We ran DFT (LDA) on NiO2 (space group Fm-3m) (remark: doubtful: it includes the strain energy of another functional's geometry) and found that its formation enthalpy is -0.6 eV/atom.
When CI5NS2 (space group P-1) is calculated with r²SCAN+D3(BJ), the formation enthalpy is 0.0 eV/atom.
When Cu2Se5Sr2Zr (space group C2/m) is calculated with DFT (r2SCAN), the formation enthalpy is -1.5 eV/atom.
When Hg2MgTe3 (space group I4/mmm) is calculated with OFR2 (remark: doubtful: it includes the strain energy of another functional's geometry), the formation enthalpy is -0.3 eV/atom.